Simulation summary

## molybdenum phosphide (MoP) in P-6m2, O trapped at a vacancy of P, O neighboring 3 Mo, incl. P vacancy formation, μ_O from H2O with H2 as product, μ_P from pure P
PBEsol on rescaled r2SCAN geometries results
remark: not checked against measurements
E_sol (no ZPE): 3.44 eV
energy of dissolution (r2SCAN ZPVE included): 3.22 eV

## nickel interstitial in amorphous Zr2Al2O7, q = +1, EF = Eg/2 above the VBM, average of the lowest-energy sites of all cells
PBEsol on r2SCAN geometries results
remark: not checked against measurements; a learned potential made the glass
heat of solution relative to bulk Ni: 1.36 eV
E_sol vs. isolated Ni atom: -4.10 eV

## molybdenum silicide (Mo3Si) in Pm-3n, substitutional cadmium impurity at the molybdenum site, rich limits from the elemental reference phases or the onset of spontaneous vacancy formation, neglecting secondary compound phases
r²SCAN results
remark: not checked against measurements
solution energy of Cd under Mo-rich conditions, relative to bulk Cd: 3.43 eV
solution energy of Cd under Si-rich conditions, relative to bulk Cd: 2.99 eV

## an extra K atom in amorphous Ta40W35Si25, relaxed from the largest voids, mean over sites
PBEsol on r2SCAN geometries results
remark: not checked against measurements; a learned potential made the glass
heat of solution relative to bulk K: 5.76 eV

## vanadium aluminum carbide (V2AlC) in P63/mmc, substitutional nickel impurity at the vanadium site
optB86b-vdW on r2SCAN geometries results
remark: not checked against measurements
heat of solution of nickel (references: bulk Ni and bulk V): 1.73 eV

## CuAl2 intermetallic in I4/mcm, substitutional rhenium impurity at the copper site
PBEsol on r2SCAN geometries results
remark: not checked against measurements
heat of solution of rhenium (references: bulk Re and bulk Cu): 0.64 eV

## Al3Sc intermetallic in Pm-3m, substitutional bismuth impurity at the aluminum site
optB86b-vdW on r2SCAN geometries results
remark: not checked against measurements
heat of solution of bismuth (references: bulk Bi and bulk Al): 1.65 eV

## tantalum nitride (Ta4N5) in I4/m, substitutional lanthanum impurity at the tantalum site, rich limits from the elemental reference phases or the onset of spontaneous vacancy formation, neglecting secondary compound phases
optB86b-vdW on r2SCAN geometries results
remark: not checked against measurements
solution energy of La under Ta-rich conditions, relative to bulk La: 2.52 eV
solution energy of La under N-rich conditions, relative to bulk La: -0.03 eV

## titanium interstitial in amorphous Zr41Si11N48, largest interstitial voids as initial sites, relaxed, arithmetic mean over sites
PBEsol on r2SCAN geometries results
remark: not checked against measurements; a learned potential made the glass; an estimate, as the glass settled further at some sites
heat of solution relative to bulk Ti: -0.98 eV

## molybdenum carbide (Mo2C) in Pbcn, substitutional tin impurity at the molybdenum site
optB86b-vdW on r2SCAN geometries results
remark: not checked against measurements
heat of solution of tin (references: bulk Sn and bulk Mo): 3.12 eV

## zirconium silicide (ZrSi2) in Cmcm, P trapped at a vacancy of Zr, P neighbors: 2 Si + 5 Zr, one Si relocated (Si site → Zr site), incl. vacancy formation energy, μ(P) from P2(g), μ(Zr) from elemental Zr
RPBE on rescaled r2SCAN geometries results
remark: not checked against measurements
E_sol (no ZPE): 3.19 eV
energy of dissolution (r2SCAN ZPVE included): 3.22 eV

## molybdenum nitride (MoN) in Pnma, fluorine interstitial defect, stablest site, F surrounded by 3 Mo and 4 N atoms, host N shifted off lattice sites, F extracted from HF with H2 evolved
r²SCAN results
remark: not checked against measurements; the defect's cell may have distorted, which slightly raises its energy
E_sol (no ZPE): 4.29 eV
dissolution energy including zero-point vibrational energy: 4.26 eV